Computed values

Within PW6B95-D3(BJ)//ωB97X-D3(BJ), the protolysis reaction TaBr5(g) + CH3CH(CH3)OH(g) → Ta(CH3CH(CH3)O)Br4(g) + HBr(g) (remark: the same calculation in ωB97M-V missed its lab check on activation energies) is found to have an activation enthalpy at 298 K (from separated reactants, singlet path) of -14.5 kJ/mol.

the gas-phase formation of SiH2F2 and HI from SiH2FI and HF by protonolysis was studied in ωB97M-V//ωB97X-D3(BJ) (remark: this method missed its lab check on activation energies), where its activation enthalpy at 298 K (from separated reactants, singlet path) equals 79.0 kJ/mol.

the gas-phase silylation reaction NbBr5 + SiHCl3 → Nb(SiCl3)Br4 + HBr was studied in ωB97M-V//ωB97X-D3(BJ) (remark: not checked against measurements), where its activation enthalpy at 298 K (from separated reactants, singlet path) equals 120.9 kJ/mol.

Within r2SCAN-D4//ωB97X-D3(BJ), the gas-phase reaction of RhCl(PF3) with PH3 giving the oxidative-addition product RhH(PH2)Cl(PF3) (remark: the same calculation in ωB97M-V missed its lab check on activation energies) is found to have an activation enthalpy at 298 K (from separated reactants, triplet path) of -75.4 kJ/mol.

Within CCSD(T)//ωB97X-D3(BJ), the gas-phase formation of SiHI2OCH(CH3)2 and H2 from SiH2I2 and CH3CH(CH3)OH by protonolysis (remark: the same calculation in ωB97M-V missed its lab check on activation energies; its basis overbinds saddles with such heavy atoms, so the barrier is probably too low) is found to have an activation enthalpy at 298 K (from separated reactants, singlet path) of 110.0 kJ/mol.

the gas-phase protolysis Mo((CH3)3CN)2Cl2 + HCOOH → Mo((CH3)3CN)2(HCOO)Cl + HCl was studied in ωB97M-V//ωB97X-D3(BJ) (remark: this method missed its lab check on activation energies; a lower saddle may exist), where its activation enthalpy at 298 K (from separated reactants, singlet path) equals 20.7 kJ/mol.

the gas-phase protolysis TiF4 + CH3SH → Ti(CH3S)F3 + HF was studied in r2SCAN-D4//ωB97X-D3(BJ) (remark: the same calculation in ωB97M-V missed its lab check on activation energies; the saddle lies below the separated products), where its activation enthalpy at 298 K (from separated reactants, singlet path) equals 55.3 kJ/mol.

the gas-phase protolysis Ru(CH3)Cp(CO)2 + HI → Ru(CH3)I(CO)2 + CpH was studied in PW6B95-D3(BJ)//ωB97X-D3(BJ) (remark: the same calculation in ωB97M-V missed its lab check on activation energies), where its activation enthalpy at 298 K (from separated reactants, singlet path) equals 105.7 kJ/mol.

Within ωB97M-V//ωB97X-D3(BJ), the abstraction TiF4(g) + GeH3(g) → TiF3(g) + GeH3F(g) (remark: this method missed its lab check on activation energies) is found to have an activation enthalpy at 298 K (from separated reactants, doublet path) of 39.0 kJ/mol.

Within CCSD(T)//ωB97X-D3(BJ), the abstraction GaF3(g) + GeH3(g) → GaF2(g) + GeH3F(g) (remark: the same calculation in ωB97M-V missed its lab check on activation energies; its basis overbinds saddles with such heavy atoms, so the barrier is probably too low) is found to have an activation enthalpy at 298 K (from separated reactants, doublet path) of -3.5 kJ/mol.

Within PW6B95-D3(BJ)//ωB97X-D3(BJ), the gas-phase formation of Re(CH3O)Cl4 and HCl from ReCl5 and CH3OH by protonolysis (remark: the same calculation in ωB97M-V missed its lab check on activation energies; strong spin-orbit coupling is left out) is found to have an activation enthalpy at 298 K (from separated reactants, triplet path) of 2.7 kJ/mol.

the gas-phase protolysis TaH2Cp2(OH) + H2O → TaHCp2(OH)2 + H2 was studied in ωB97M-V//ωB97X-D3(BJ) (remark: this method missed its lab check on activation energies; part of the path wasn't followed, so the barrier may be higher), where its activation enthalpy at 298 K (from separated reactants, singlet path) equals 92.5 kJ/mol.

the gas-phase oxidative addition Ir(hfac)(CO)2 + SiH4 → IrH(SiH3)(hfac)(CO)2 (hfac: hexafluoroacetylacetonate) was studied in ωB97M-V//ωB97X-D3(BJ) (remark: this method missed its lab check on activation energies), where its activation enthalpy at 298 K (from separated reactants, singlet path) equals 49.1 kJ/mol.

the gas-phase ligand exchange Al(N(CH3)2)3 + Si2H6 → AlH(N(CH3)2)2 + CH3N(CH3)SiH2SiH3 was studied in PBE0-D3(BJ)//ωB97X-D3(BJ) (remark: not checked against measurements; the saddle lies below the separated products), where its activation enthalpy at 298 K (from separated reactants, singlet path) equals 4.6 kJ/mol.

Within PW6B95-D3(BJ)//ωB97X-D3(BJ), the gas-phase reaction of IrH(CO)3 with HI giving the oxidative-addition product IrH2I(CO)3 (remark: the same calculation in ωB97M-V missed its lab check on activation energies) is found to have an activation enthalpy at 298 K (from separated reactants, singlet path) of -23.8 kJ/mol.

the gas-phase formation of MoO2(CH3S)Br and HBr from MoO2Br2 and CH3SH by protonolysis was studied in CCSD(T)//ωB97X-D3(BJ) (remark: the same calculation in ωB97M-V missed its lab check on activation energies; its basis overbinds saddles with such heavy atoms, so the barrier is probably too low), where its activation enthalpy at 298 K (from separated reactants, singlet path) equals 57.0 kJ/mol.

Within PBE0-D3(BJ)//ωB97X-D3(BJ), the gas-phase abstraction Rh(EtCp)(cod) + H → Rh(cyclo[C(CH2CH2)CHCHCHCH])(cod) + H2 (cod: 1,5-cyclooctadiene) (remark: the same calculation in ωB97M-V missed its lab check on activation energies) is found to have an activation enthalpy at 298 K (from separated reactants, doublet path) of 24.1 kJ/mol.

Within CCSD(T)//ωB97X-D3(BJ), the gas-phase formation of SiBrCl(CH3)2 and CH4 from SiCl(CH3)3 and HBr by protonolysis (remark: the same calculation in ωB97M-V missed its lab check on activation energies; its basis overbinds saddles with such heavy atoms, so the barrier is probably too low) is found to have an activation enthalpy at 298 K (from separated reactants, singlet path) of 153.1 kJ/mol.

Within PW6B95-D3(BJ)//ωB97X-D3(BJ), the gas-phase protolysis Hf(N(CH3)2)3Cp + HCOOH → Hf(N(CH3)2)3(HCOO) + CpH (remark: the same calculation in ωB97M-V missed its lab check on activation energies; part of the path wasn't followed, so the barrier may be higher) is found to have an activation enthalpy at 298 K (from separated reactants, singlet path) of 52.6 kJ/mol.

Within PW6B95-D3(BJ)//ωB97X-D3(BJ), the abstraction BCl3(g) + GeH3(g) → BCl2(g) + GeH3Cl(g) (remark: the same calculation in ωB97M-V missed its lab check on activation energies; the saddle lies below the separated products) is found to have an activation enthalpy at 298 K (from separated reactants, doublet path) of 82.9 kJ/mol.

the gas-phase formation of Si(CH3)(OH)3 and CH4 from Si(CH3)2(OH)2 and H2O by protonolysis was studied in PW6B95-D3(BJ)//ωB97X-D3(BJ) (remark: the same calculation in ωB97M-V missed its lab check on activation energies), where its activation enthalpy at 298 K (from separated reactants, singlet path) equals 162.5 kJ/mol.

the gas-phase ligand exchange SiHCl2CH3 + Al(CH3)3 → SiHCl(CH3)2 + Al(CH3)2Cl was studied in r2SCAN-D4//ωB97X-D3(BJ) (remark: not checked against measurements), where its activation enthalpy at 298 K (from separated reactants, singlet path) equals 60.1 kJ/mol.

Within r2SCAN-D4//ωB97X-D3(BJ), the gas-phase abstraction Ru(dmbd)(CO)3 + O → Ru(CH3C(CH2)C(CH2)CH2)(CO)3 + OH (dmbd: 2,3-dimethylbutadiene) (remark: the same calculation in ωB97M-V missed its lab check on activation energies; the saddle lies below the separated products) is found to have an activation enthalpy at 298 K (from separated reactants, triplet path) of -135.8 kJ/mol.

Within PW6B95-D3(BJ)//ωB97X-D3(BJ), the gas-phase protolysis TiF4 + HBr → TiBrF3 + HF (remark: the same calculation in ωB97M-V missed its lab check on activation energies) is found to have an activation enthalpy at 298 K (from separated reactants, singlet path) of 52.1 kJ/mol.

the gas-phase oxidative addition RhCl(CO)2 + H2S → RhH(SH)Cl(CO)2 was studied in CCSD(T)//ωB97X-D3(BJ) (remark: the same calculation in ωB97M-V missed its lab check on activation energies; its basis overbinds saddles with such heavy atoms, so the barrier is probably too low), where its activation enthalpy at 298 K (from separated reactants, singlet path) equals -36.8 kJ/mol.

the gas-phase insertion pathway from RhH(CO)4 + SiHCl to Rh(SiH2Cl)(CO)4 was studied in ωB97M-V//ωB97X-D3(BJ) (remark: this method missed its lab check on activation energies), where its activation enthalpy at 298 K (from separated reactants, singlet path) equals 1.8 kJ/mol.

Within PBE0-D3(BJ)//ωB97X-D3(BJ), the gas-phase silylation Co(EtCp)2 + SiH4 → Co(EtCp)(SiH3) + EtCpH (EtCpH: 1-ethylcyclopentadiene) (remark: not checked against measurements; the saddle lies below the separated products; part of the path wasn't followed, so the barrier may be higher) is found to have an activation enthalpy at 298 K (from separated reactants, doublet path) of 109.9 kJ/mol.

Within r2SCAN-D4//ωB97X-D3(BJ), the gas-phase protolysis Ti(N(CH3)2)3Cp + HI → Ti(N(CH3)2)3I + CpH (remark: the same calculation in ωB97M-V missed its lab check on activation energies; a far lower saddle may exist) is found to have an activation enthalpy at 298 K (from separated reactants, singlet path) of 73.8 kJ/mol.

the gas-phase reaction MoH2Cp2 + SiF(OSiH3)3 → MoH2CpF + Si(OSiH3)3(cyclo[CHCHCHCHCH]) (second reactant: a molecular model of a fluoride; surface modeled: silica) was studied in PW6B95-D3(BJ)//ωB97X-D3(BJ) (remark: not checked against measurements; the saddle lies below the separated products), where its activation enthalpy at 298 K (from separated reactants, singlet path) equals 187.7 kJ/mol.

the vapor-phase ligand metathesis of SiBr4 with BCl3 giving SiBr3Cl and BBrCl2 was studied in PW6B95-D3(BJ)//ωB97X-D3(BJ) (remark: not checked against measurements), where its activation enthalpy at 298 K (from separated reactants, singlet path) equals 133.2 kJ/mol.

Within ωB97M-V//ωB97X-D3(BJ), the gas-phase protolysis InCl3 + HBr → InBrCl2 + HCl (remark: this method missed its lab check on activation energies) is found to have an activation enthalpy at 298 K (from separated reactants, singlet path) of -16.0 kJ/mol.

the gas-phase formation of Al(CH3O)3 and C2H6 from Al(C2H5)(CH3O)2 and CH3OH by protonolysis was studied in ωB97M-V//ωB97X-D3(BJ) (remark: this method missed its lab check on activation energies), where its activation enthalpy at 298 K (from separated reactants, singlet path) equals -12.8 kJ/mol.